With r²SCAN, we obtain for a neutral Sn-on-Cd antisite in CdSn2Te3 (space group P-3m1) (24-atom cell, from the pure elements) (remark: doubtful) a defect formation enthalpy ΔHf of 0.2 eV.